First-principles data

B2GP-PLYP-D3(BJ)//ωB97X-D3(BJ) gives the gas-phase ion-pair formation e⁻ + GaCl2(OPh) → GaCl2⁻ + OPh⁺ + e⁻ (remark: not checked against measurements) a thermochemical threshold energy at 0 K of 8.53 eV.